Calculations on a neutral silicon vacancy (V_Si) (14-fold site) in MoHfSi₄ (space group P4/mmm) (24-atom cell) with PBEsol yield an electronic density of states near the Fermi level (within about 0.4 eV) of 0.440 states/eV per atom.
Calculations on a neutral sulfur vacancy (V_S) (site 2 of 2) in Mo₃TiS₂Se₆ (space group P3m1) (48-atom cell) with LDA yield an electronic density of states near the Fermi level (within about 0.4 eV) of 0.224 states/eV per atom.
Calculations on the (110) surface of Ag2HgGeS2Se2 (space group Fmm2) (11.5 Å film) with optPBE-vdW yield an electron affinity of 5.26 eV.
Calculations on the VCoS₃(100) surface (space group P2₁/m) (11.6 Å film) with HSE06 (remark: doubtful: it includes the strain energy of another functional's geometry) yield a specific surface energy of 1.15 J m⁻².
Calculations on the Ga₃InAsSb₃(112̄0) surface (space group R3m) (6.5 Å film) with HISS yield a theoretical Eg^dir of 1.118 eV.
With rev-vdW-DF2, we obtain for a sheet of RaGa2Br6 (space group R3) (1 layer) a theoretical Eg^dir of 3.457 eV.
With r2SCAN-L, we obtain for Al₄Ga₄N₇As (space group Cm) an electronic density of states near the Fermi level (within about 0.4 eV) of 0.035 states/eV per atom.
With HSE06, we obtain for Sn₃FeLa (space group I4mm) an electronic density of states near the Fermi level (within about 0.2 eV) of 0.361 states/eV per atom.
Calculations on the MnAgO₄(010) surface (space group P2₁/c) (8.3 Å film) with HSE12s yield a theoretical Eg^dir of 1.758 eV.
With OFR2, we obtain for Ta substituting for Sc in Sc2MoSi2 (space group P4/mbm) (1 in 12) (remark: doubtful: it includes the strain energy of another functional's geometry) a ΔE_sub of 0.24 eV.
With LDA, we obtain for Hg₂Cd₅Zn₃Se₂Te₈ (space group Pm) (remark: doubtful: it includes the strain energy of another functional's geometry) a formation energy from the elements of -0.33 eV atom⁻¹.
With HISS, we obtain for Pt₄HfSe₁₀ (space group P3̄m1) an electronic density of states near the Fermi level (within about 0.4 eV) of 0.052 states/eV per atom.
With PBEsol, we obtain for TlY₂CsSe₄ (space group P6̄m2) a hole eff. mass (directional harmonic avg.) of 0.560 m_e, a Voigt–Reuss–Hill shear modulus of 23.33 GPa, a VRH-averaged elastic modulus E of 58.93 GPa, an elastic constant C11 of 69.08 GPa and an elastic constant C12 of 25.53 GPa.
Calculations on a sulfur-for-fluorine substitution (S_F) in RbCl₂F (space group Cm) (1 in 9) with PBEsol yield a ΔE_sub of 3.29 eV.
Calculations on CdZn3Se2Te2 (space group P3m1) with SevenNet-0 (machine-learned potential) yield a formation energy from the elements of -0.55 eV atom⁻¹.
Calculations on the AuPd₄Nb₅(101) surface (space group P4/mmm) (11.1 Å film) with r2SCAN yield a work function φ of 4.20 eV.
Calculations on Mo₂P₃As (space group Cm) with r2SCAN yield an electronic density of states near the Fermi level (within about 0.4 eV) of 0.172 states/eV per atom.
Calculations on a phosphorus-for-carbon substitution (P_C) (site 2 of 6) in Nb₇HfC₆Si₂ (space group P3m1) (16.7% P) with r2SCAN yield a cell length a of 3.238 Å, a cell length c of 23.61 Å, a doped-site bond distance d_avg, averaged over the 6 nearest neighbours of 2.604 Å and a relative change in volume per atom of 5.168 %.
With r2SCAN, we obtain for the In₂AuCa(001) surface (space group Cmcm) (11.3 Å film) an average nearest-neighbor distance of 2.919 Å, a slab thickness d between the centres of the outermost atoms of 10.86 Å and a shortest interatomic contact of 2.809 Å.
Calculations on a neutral titanium vacancy (V_Ti) (site 3 of 3) in Al₉Mo₃Ti₄ (space group P4/mmm) (32-atom cell, from the pure elements) with MS-PBEl (remark: doubtful: it includes the strain energy of another functional's geometry) yield an E_f of 1.62 eV.
With LDA, we obtain for a bismuth-for-copper substitution (Bi_Cu) in güggenite (Cu₂MgO₃) (12.5% Bi) an electronic density of states near the Fermi level (within about 0.4 eV) of 0.403 states/eV per atom.
With r2SCAN, we obtain for ZnCdSn6Te8 (space group I4/mmm) a formation energy from the elements of -0.26 eV atom⁻¹.
With HSE06, we obtain for a phosphorus-for-arsenic substitution (P_As) in Ba₂As (space group I4/mmm) (1 in 10) a ΔE_sub of 0.39 eV.
Calculations on a neutral lithium interstitial (Liᵢ) in SnRaF₆ (space group R3̄) (24-atom cell) with EV93 yield a theoretical widest DOS gap near the Fermi level EF of 3.970 eV and a theoretical gap between the highest occupied and lowest unoccupied levels of 0.465 eV.